First-principles data

crystal & symmetry & method & θ$_{D}$^el [K] \\
\hline
orthorhombic Ir1 O4 W1 & Cmmm & PBE & 436.6 \\